At the revPBE level, Hf$_2$PtZn intermetallic in No. 99 (in the unit cell of Ti$_2$PtZn) shows a density of states within about 0.2 eV of the Fermi energy of 0.517 states/eV per atom and a ⟨v$_F$⟩ of 4.531 10⁵ m/s. At the PBE level, VMoC (vanadium molybdenum carbide) in No. 156 (-0.5% biaxial strain parallel to (11$\bar{2}$0)) shows a density of states within about 0.2 eV of the Fermi energy of 0.486 states/eV per atom, a ⟨v$_F$⟩ of 4.593 10⁵ m/s, a strain energy of 1.054 meV per atom and a mean biaxial stress (tension positive) of -2.776 GPa.